Calculated properties

polar Pca2₁ phase of ZrO$_2$ with 6.25 cat.% Sr and compensating vacancies on 3.12% of O sites, (111)-oriented film, ε = -2% (biaxial), one Zr$_{30}$Sr$_2$O$_{62}$ special quasirandom structure, monodomain, x1 along the long cell axis, x3 along P referenced to fluorite by r2SCAN+rVV10 → elastic stiffness coefficient C33, clamped-ion contribution 427 GPa